Compound; Symmetry; Case; Theory; Remark; γ_surf [J/m2]
PbAs2O6; P-31m; (11-20) surface, 5.0 Å film; PBEsol; doubtful: it includes the strain energy of another functional's geometry; 0.53
Al2La2I; P6_3/mmc; (11-20) surface plane, 4.4 Å thin film; PBEsol; -; 0.96
CuNi; P-6m2; (11-20) surface plane, 7.4 Å thin film; EAM (force field); -; 2.75
IrPtSi2; Pmc21; (010) surface, 18.2 Å film; PET-OMAD-S (machine-learned potential); -; 2.36
potassium fluoride (KF); Fm-3m; (001) surface plane, 21.2 Å thin film; PBEsol; -; 0.19
HgP4; P21/c; (010) surface, 10.4 Å film; r2SCAN+rVV10; -; 0.85
Cu2AgCo; P-6m2; (11-20) surface plane, 3.9 Å thin film; EAM (force field); -; 1.55
ordered Cd0.2Zn0.8S0.8Se0.2; R3m; (11-20) surface plane, 5.8 Å thin film; PET-MAD-S 1.6 (machine-learned potential); -; 0.50